Formula, Case, Functional, Remark, Initial-state O 1s binding-energy shift (relative to its element's mean in the defect-free film) [eV], Initial-state O 1s binding-energy shift (relative to the same atom without the defect) [eV]
amorphous InGaZnO4 of low density (5.24 g/cm³), "O atom (bonded to 2 In and 1 Ga; to 3 In and 1 Ga without the defect; 1.62 Å from the defect) at an O vacancy holding two H (charge +2; as one H on metal and a hydroxyl; the missing O was bonded to 2 Ga and 1 Zn; nearest metals Ga at 1.9 Å, Ga at 1.9 Å, Zn at 2.6 Å, In at 3.6 Å and Ga at 3.8 Å)", r2SCAN, "not checked against measurements; a learned potential made the glass; without the cell's charged background, about 0.2 eV higher per unit of positive charge; with the core hole its sign may differ", -0.24, -0.21